Calculated properties

At the r2SCAN level, rhombohedral Al31C6 in R-3 (no spin) shows a ΔHf of -0.03 eV/atom.
According to r²SCAN+rVV10, GeSb2O7 in C2221 has a net magnetization of 0.00 μB/atom.
According to r2SCAN, trigonal Al4Be15O21 (2-1-11) in P31m (remark: may be polar) has a surface energy γ of 1.91 J/m^2.
At the r2SCAN level, Hf2Os5Al3 in R-3m (no spin) shows a G-modulus of 111 GPa and a modulus of elasticity of 288 GPa.
At the r²SCAN+DMFT at 600 K with a fixed double counting level, tetragonal Co2LiPd7V2 in P4/mmm (double counting: fixed, bands: r2scan, kelvin: 600) shows a magnetic-ion contribution to the states at the poorer edge of the DMFT gap (0 if there is no gap or a wide band sets it) of 0.00 %.
According to the RPA on two polymorphs, CrVO4-type iron phosphate has a RPA correction to the energy relative to the starting structure of 0.0 meV atom⁻¹ and a ΔE_RPA relative to the initial structure of 0.0 meV atom⁻¹.
According to r²SCAN+U, triclinic CrCuLa2O6 in P-1 has a net magnetization of 0.00 μB/atom.
At the r2SCAN level, SrPtZn4 in P-6m2 shows a relative mass loss Δm/m0 for the first Zn removal step of 36.0 %.
According to r2SCAN, tetragonal GeIr6 in I4/mmm has a ΔHf of 0.15 eV/atom.
At the r2SCAN level, monoclinic In2SnTi in P2/m shows an atomic volume of 22.6 A^3/atom.
According to r2SCAN, monoclinic MnN3V5 in Cm has a D_calc of 6.25 g/cm3, an E_compound − E_competing phases of 75 meV atom⁻¹, a crystal binding energy relative to isolated atoms of 5.51 eV/atom and a density of states at the Fermi level of 0.54 per eV per atom.
At the r2SCAN level, orthorhombic Al4Co3MnNi (1 1 0) in Cmmm (remark: perhaps lowered by a distortion) shows a surface energy γ of 2.15 J/m^2.
At the HSE06 level, tetragonal AlCd2CuSe4 in I-42m shows a calculated smallest direct gap of 1.76 eV.
According to r2SCAN, Ca5Fe2(CO3)8 in P1 has a site magnetic moment (max.) of 3.91 μ_B, a saturation magnetisation μ_0M_s of 0.00 T and an E(lowest non-FM order) − E(FM) of -22 meV per magnetic atom.
At the r2SCAN level, CaReO3 in Pnma shows a bulk modulus of 197 GPa.
At the PBEsol level, monoclinic Co2CrSi2V (1 0 -1) in P21/m shows an electron work function of 4.53 eV.